orthorhombic Ir5Pd [#65]
functional: r2SCAN meta-GGA
orbital-resolved DOS at EF for Ir 5d (eV⁻¹ per Ir atom): 1.12
orbital-resolved DOS at EF for Pd 4d (eV⁻¹ per Pd atom): 0.66